Simulation summary

Cd2MgSe2S (Cmc21, #36) by r²SCAN+rVV10 with HSE06 band edges -> p-type Fermi-level pinning energy relative to the valence band maximum 0.03 eV, depth of the n-type pinning level below E_C -0.55 eV
Ag3NbSe2S2 (Cmm2) by r²SCAN+rVV10 with HSE06 band edges -> p-type Fermi-level pinning energy relative to the valence band maximum -0.05 eV, depth of the n-type pinning level below E_C 0.93 eV
CuYSe2 (C2/m, #12) by r²SCAN with HSE06 band edges -> p-type Fermi-level pinning energy relative to the valence band maximum 0.24 eV, depth of the n-type pinning level below E_C 1.12 eV
In2CaP2 (P63/mmc, #194) by r²SCAN with HSE06 band edges -> p-type Fermi-level pinning energy relative to the valence band maximum -1.15 eV, depth of the n-type pinning level below E_C 0.00 eV